{"formula": "Si2N2O", "sg": "Cmc2_1", "case": "Si vacancy, M_tot = 0 μ_B at q = -2, M_tot = 1 μ_B at q = -3, metastable state at q = -2", "xc": "DD-r2SCAN", "configuration coordinate displacement ΔQ for the -2/-3 transition [amu^½ Å]": 6.92, "peak atomic displacement for the -2/-3 charge-state pair [angstrom]": 0.86}
{"formula": "gaseous FeCl3⁺", "case": "cation of: iron trichloride", "xc": "ωB97M-V//ωB97X-D3(BJ)", "remark": "a ground state's spin is unsure; spin-contaminated", "ground-state spin multiplicity (2S + 1)": 5}